[hybrid DFT (HSE06)] manganese-doped Hf0.5Zr0.5O2 in the polar Pca2_1 phase, Mn on 6.25% of cation sites with compensating V_O on 3.12% of O sites, stress-free, one quasi-random Hf15Zr15Mn2O62 cell, single domain, axis 1 the long one and 3 along the polarization as counted from fluorite (remark: not checked against measurements): C11 = 334 GPa, C22 = 379 GPa, C33 = 387 GPa, C23 = 127 GPa, C13 = 102 GPa, C12 = 128 GPa
[DFT-LDA] magnesium-doped Hf0.5Zr0.5O2 in the polar Pca2_1 phase, Mg on 3.12% of cation sites with compensating V_O on 1.56% of O sites, (001) film at +2% biaxial strain, one quasi-random Zr16Hf15MgO63 cell, single domain, axis 1 the long one and 3 along the polarization as counted from fluorite (remark: not checked against measurements): C11 = 306 GPa, C22 = 369 GPa, C33 = 351 GPa, C23 = 115 GPa, C13 = 95 GPa, C12 = 102 GPa